DFT results

According to Eliashberg theory (on r2SCAN's linear response, with PBEsol's spin-orbit correction), Hf₃Sc₂N₄ (#164) has a γ (r2SCAN, with SOC correction if any) of 9.48 mJ/(mol K²), a T_c (anisotropic Eliashberg, r2SCAN, any SOC correction included) of 0.9 K, a λ of 0.44, an isotropic Migdal–Eliashberg critical temperature of 0.8 K, an intrinsic London penetration depth from r²SCAN, with any correction for spin-orbit coupling of 78 nm and an intrinsic coherence length ξ_0 (r²SCAN, SOC-corrected where applicable) of 479 nm.
At the Eliashberg theory (on r2SCAN's linear response, with PBEsol's spin-orbit correction) level, SrTh3Bi4 (Cmmm) shows a γ (r2SCAN, with SOC correction if any) of 13.25 mJ/(mol K²), a T_c (anisotropic Eliashberg, r2SCAN, any SOC correction included) of 0.0 K, a λ of 0.29, an isotropic Migdal–Eliashberg critical temperature of 0.0 K, an electron–phonon coupling constant times mean square phonon energy (r2SCAN, including any spin–orbit correction) of 27 meV² and a logarithmic average phonon frequency ω_log in r2SCAN, including any spin-orbit correction of 8.4 meV.